crystal	symmetry	case	theory	calculated bandgap [eV]
Ti3GaN	P4/mbm	(100) surface, 14.1 Å film	r²SCAN	0.0